DFT results

formula  symmetry  functional  remark  result  lab value
HfNbN2  Pmmn  PBE  -  volumetric mass density 11.12 g/cm³; mean nearest-neighbour (NN) spacing 2.232 Å; a-axis lattice constant 3.058 Å; unit-cell edge length b 5.502 Å; unit-cell edge length c 5.314 Å; average Nb-site bond length (6 nearest neighbors) 2.230 Å  -
NbAlO₄  P2/c, no. 13  PBEsol  -  volumetric mass density 5.082 g/cm³; mean nearest-neighbour (NN) spacing 1.893 Å; a-axis lattice constant 4.539 Å; unit-cell edge length b 5.443 Å; unit-cell edge length c 4.866 Å; conventional unit cell angle β 91.79 degrees  -
AlBiO₃  P6₃/mmc, no. 194  PBE  -  volumetric mass density 7.163 g/cm³; mean nearest-neighbour (NN) spacing 1.981 Å; a-axis lattice constant 3.536 Å; unit-cell edge length c 12.15 Å; average Bi-site bond length (6 nearest neighbors) 2.373 Å  AlBiO3 (perovskite, R3c): density 8.201 g/cm³ (from unit-cell volume)
SnGeSe₂  R3̄m, no. 166  PBE  -  volumetric mass density 5.785 g/cm³; mean nearest-neighbour (NN) spacing 2.893 Å; a-axis lattice constant 4.133 Å; unit-cell edge length c 20.33 Å; average Se-site bond length (6 nearest neighbors) 2.928 Å  -
beta-Mg3As2  P-3m1  PBEsol  -  volumetric mass density 3.522 g/cm³; mean nearest-neighbour (NN) spacing 2.665 Å; a-axis lattice constant 4.260 Å; unit-cell edge length c 6.682 Å; average As-site bond length (7 nearest neighbors) 2.753 Å  a = 4.264, c = 6.738 Å (La2O3 type); Mg3As2 (phase not stated): density 3.148 g/cm³ (298 K)
Mo₃NbTaNi  Cmm2, no. 35  LDA  -  volumetric mass density 11.50 g/cm³; mean nearest-neighbour (NN) spacing 2.586 Å; a-axis lattice constant 3.211 Å; unit-cell edge length b 4.287 Å; unit-cell edge length c 13.02 Å; average Ni-site bond length (14 nearest neighbors) 2.757 Å  -
Au₇Fe  Fm3̄m, no. 225  PBEsol  not the ground state  volumetric mass density 17.98 g/cm³; mean nearest-neighbour (NN) spacing 2.861 Å; a-axis lattice constant 8.093 Å; average Fe-site bond length (12 nearest neighbors) 2.861 Å  -
B2NSb  P-4m2  PBE  -  volumetric mass density 5.394 g/cm³; mean nearest-neighbour (NN) spacing 1.878 Å; a-axis lattice constant 2.737 Å; unit-cell edge length c 6.467 Å; average Sb-site bond length (4 nearest neighbors) 2.737 Å  -
CuAsCl₄  C2/m, no. 12  PBE+D3(BJ)  -  volumetric mass density 3.393 g/cm³; mean nearest-neighbour (NN) spacing 2.487 Å; a-axis lattice constant 11.75 Å; unit-cell edge length b 3.595 Å; unit-cell edge length c 6.531 Å; conventional unit cell angle β 96.12 degrees  -
Ga₂InNAs₂  P3m1, no. 156  PBE  -  volumetric mass density 5.412 g/cm³; mean nearest-neighbour (NN) spacing 2.288 Å; a-axis lattice constant 3.896 Å; unit-cell edge length c 9.759 Å; average N-site bond length (4 nearest neighbors) 2.217 Å  -
HfSnS₂Se₂  P2/m, no. 10  PBE+D3(BJ)  -  volumetric mass density 6.080 g/cm³; mean nearest-neighbour (NN) spacing 2.603 Å; a-axis lattice constant 5.949 Å; unit-cell edge length b 3.693 Å; unit-cell edge length c 6.456 Å; conventional unit cell angle β 91.60 degrees  -
stannite-type GaZn₂CuSe₄  -  PBE  -  volumetric mass density 5.198 g/cm³; mean nearest-neighbour (NN) spacing 2.454 Å; a-axis lattice constant 5.712 Å; unit-cell edge length c 11.36 Å; average Zn-site bond length (4 nearest neighbors) 2.485 Å  -